Computed values

[r2SCAN+rVV10] (11-20) 180° domain boundary of R3c LiNbO3, Y-wall, -1% biaxial strain in the plane normal to the polar axis (remark: not checked against measurements): domain wall formation energy per unit area = 180.8 mJ/m², energy barrier for domain-wall motion by one step, per unit area = 43.1 mJ/m², zero-barrier field for rigid domain-wall motion at 0 K = 5.3 MV/cm, ΔP across the domain wall = 169.8 μC/cm2, dilation across the domain wall = -2 pm, largest Bloch-like polar displacement in the wall = 0.03 Å